Computed values

amorphous Ta50Pb30Ti20 oxide was studied in r2SCAN with HSE06's shift (remark: a learned potential made the glass), where its calculated Eg (Tauc) equals 3.89 eV.
amorphous Sb20Ge18Se62 was studied in r2SCAN with HSE06's shift (remark: a learned potential made the glass; this method failed a lab check: Tauc gap, between like materials), where its calculated Eg (Tauc) equals 1.59 eV.
germanium-tellurium-selenium glass (20 at.% Ge, 39 at.% Te and 41 at.% Se) was studied in r2SCAN with HSE06's shift (remark: a learned potential made the glass; this method failed a lab check: Tauc gap, between like materials), where its calculated Eg (Tauc) equals 0.944 eV.
Si-B-Na-O glass (cation ratio Si:B:Na = 51:27:22) was studied in r2SCAN with HSE06's shift (remark: a learned potential made the glass), where its calculated Eg (Tauc) equals 6.73 eV and its refractive index at 633 nm equals 1.479.
Within r2SCAN with HSE06's shift, amorphous Zr55Nb45 oxide (remark: a learned potential made the glass) is found to have a calculated Eg (Tauc) of 4.34 eV and a refractive index at 633 nm of 2.210.
Within r2SCAN with HSE06's shift, Pb-doped TiO2 glass (19 cation % Pb) (remark: a learned potential made the glass) is found to have a calculated Eg (Tauc) of 3.72 eV and a refractive index at 633 nm of 2.398.
Within r2SCAN with HSE06's shift, amorphous Ge23Ag21S30Te26 (remark: a learned potential made the glass; this method failed a lab check: Tauc gap, between like materials) is found to have a calculated Eg (Tauc) of 0.830 eV.
Si-K-P-O glass (cation ratio Si:K:P = 61:30:9) was studied in r2SCAN with HSE06's shift (remark: a learned potential made the glass), where its calculated Eg (Tauc) equals 6.42 eV and its refractive index at 633 nm equals 1.470.
Ta-La-O glass (cation ratio Ta:La = 70:30) was studied in r2SCAN with HSE06's shift (remark: a learned potential made the glass), where its calculated Eg (Tauc) equals 4.89 eV and its refractive index at 633 nm equals 2.092.
Within r2SCAN with HSE06's shift, gallium-silicon-selenium glass (30 at.% Ga, 15 at.% Si and 55 at.% Se) (remark: a learned potential made the glass; this method failed a lab check: Tauc gap, between like materials) is found to have a calculated Eg (Tauc) of 1.76 eV.
Within r2SCAN with HSE06's shift, Si33.2Mg2.9O53N10.9 glass (remark: a learned potential made the glass) is found to have a calculated Eg (Tauc) of 6.06 eV and a refractive index at 633 nm of 1.578.
Within r2SCAN with HSE06's shift, germanium-selenium-sulfur glass (50 at.% Ge, 5 at.% Se and 45 at.% S) (remark: a learned potential made the glass; this method failed a lab check: Tauc gap, between like materials) is found to have a calculated Eg (Tauc) of 0.748 eV.
Within r2SCAN with HSE06's shift, Zn-Si-W-O glass (cation ratio Zn:Si:W = 55:25:20) (remark: a learned potential made the glass) is found to have a calculated Eg (Tauc) of 4.19 eV and a refractive index at 633 nm of 1.811.
Within r2SCAN with HSE06's shift, amorphous Ge42Sb26Se32 (remark: a learned potential made the glass; this method failed a lab check: Tauc gap, between like materials) is found to have a calculated Eg (Tauc) of 0.374 eV.
Al-doped HfO2 glass (19 cation % Al) was studied in r2SCAN with HSE06's shift (remark: a learned potential made the glass), where its calculated Eg (Tauc) equals 5.47 eV and its refractive index at 633 nm equals 2.049.
germanium-tellurium-selenium glass (25 at.% Ge, 61 at.% Te and 14 at.% Se) was studied in r2SCAN with HSE06's shift (remark: a learned potential made the glass; this method failed a lab check: Tauc gap, between like materials), where its calculated Eg (Tauc) equals 0.679 eV.